First-principles data

Task: estimate the HSE06//r²SCAN+rVV10 result for the 4H-SiC(000-1) surface with every top-layer C capped by one H, after 1.0 H per nm² are exchanged for Br (cell area 0.98 nm²) (remark: on the hexagonally stacked one of this polytype's two terraces; r2SCAN+rVV10 missed its lab check on level shifts).
Answer: shift of the vacuum level from the unmodified surface, relative to the potential deep in the slab 0.47 eV

Task: estimate the HSE06//r²SCAN+rVV10 result for initially bare Cu2O(111), after adsorbing 4.8 HBr per nm² (1.24 nm² cell) (remark: a rebuilt layer, which a real surface needn't reach).
Answer: shift of the vacuum level from the unmodified surface, relative to the potential deep in the slab 0.95 eV